Within r2SCAN, Pt5Zn2Al (space group Pbam, orthorhombic) is found to have a formation energy of -0.67 eV per atom.
Within r²SCAN+rVV10, AuPS2 (space group Cm, monoclinic) is found to have a formation energy of -0.15 eV per atom.
rhombohedral PbNb2O6 (space group R3m, rhombohedral) was studied in r2SCAN, where its formation energy equals -2.60 eV per atom.
Within r2SCAN, Rh6Zn5Si (space group Immm, orthorhombic) is found to have a formation energy of -0.59 eV per atom.
RhPt (space group Pmmn, orthorhombic) was studied in r2SCAN, where its formation energy equals -0.02 eV per atom.
Within r²SCAN+rVV10, Sr4La2Bi3O2 (space group I4/mmm, tetragonal) is found to have a formation energy of -1.86 eV per atom.
armstrongite (CaZrSi6O15·2H2O) was studied in r2SCAN, where its formation energy equals -2.73 eV per atom.
Rb2CdGeCl6 (space group Fm-3m) was studied in r²SCAN+rVV10, where its formation energy equals -1.66 eV per atom.
CsNaHg2F8 (space group P-1, triclinic) was studied in r2SCAN, where its formation energy equals -1.88 eV per atom.
YScPdAg (space group F-43m) was studied in r2SCAN, where its formation energy equals -0.56 eV per atom.
Ti6IrPt (space group Pm-3) was studied in r2SCAN, where its formation energy equals -0.66 eV per atom.
Within r2SCAN, NbZnGa (space group P4/nmm, tetragonal) is found to have a formation energy of -0.26 eV per atom.